Simulation summary

LDA+SOC run on LaCr₂SiGeC (#99) (remark: doubtful: it includes the strain energy of another functional's geometry) finished: energy of mixing from LaCr2Si2C and LaCr2Ge2C in the P4/mmm structure = 23.64 meV/atom